{"compound": "hydroxylated anatase TiO2(001) slab with 4.7 terminally bound OH per nm² of surface", "system": "surface Ti atom (bonded to 5 O, and to F of the adsorbate; 1.6 Å below the adsorbate-free surface's top heavy atom) beside reacted HF (split into F (on Ti) and H (on O)), surface coverage 0.78 nm⁻²", "method": "r²SCAN ΔSCF on r²SCAN+rVV10 geometries", "remark": "its lab check passed, but had no case like this; the real surface's full reconstruction is left out; its calibration, in a metal, may not carry over; other products may be lower; less sure for a transition metal in a compound", "Ti 2p3/2 core-level binding energy (CLBE, from the surface's pre-adsorption vacuum level, aligned to one measured peak) [eV]": 463.77}
{"compound": "bare TiN (100) substrate", "system": "surface Ti atom (bonded to 5 N, and to Cl of the adsorbate; 0.1 Å below the adsorbate-free surface's top heavy atom; one of 2 alike) beside reacted SiMe2Cl2 (split into C2H6ClSi (on Ti) and Cl (on Ti)), surface coverage 0.86 nm⁻²", "method": "RPBE ΔSCF on r²SCAN+rVV10 geometries", "remark": "its lab check passed, but had no case like this; its calibration, in a metal, may not carry over; other products may be lower", "Ti 2p3/2 binding energy (referenced to the Fermi level, calibrated to one measured line) [eV]": 454.95}